{"formula": "GdAgOSe", "sg": "P4/nmm", "xc": "DFT-r2SCAN", "remark": "without LO-TO splitting", "maximum zone-center phonon frequency (no LO-TO splitting) [cm^-1]": 479}
{"formula": "Sc₂Te₂Se", "sg": "Immm", "xc": "MS-PBEl", "DOS within ~0.2 eV of EF [states/eV per atom]": 0.024}
{"formula": "Pb₂Zn₂S₃Te", "sg": "Amm2", "case": "constrained to the Pb₂Cd₂S₃Te lattice", "xc": "SG4", "computed energy band gap [eV]": 0.69}
{"formula": "Y₂TaAs₃O", "sg": "Immm", "xc": "DFT-HSE06", "computed energy band gap [eV]": 0.00}
{"formula": "C₁₀H₁₀O₄S₂", "sg": "P1̄", "case": "at 4 gigapascals", "xc": "HSE06+D3", "computed energy band gap [eV]": 3.63}
{"formula": "TaW2C2", "sg": "P63/mmc", "xc": "PET-OMat-S (machine-learned potential)", "ΔEf [eV atom⁻¹]": -0.07}
{"formula": "Be₃Zn₃Se₄Te₂", "sg": "P3m1", "xc": "DFT-PBEsol", "directional harmonic mean hole mass ⟨1/mh*⟩⁻¹ [m₀]": 0.294}
{"formula": "Bi₂TeO₆", "sg": "Cmce", "case": "uniaxially strained by -1% along [010]", "xc": "DD-r2SCANH", "computed energy band gap [eV]": 3.17}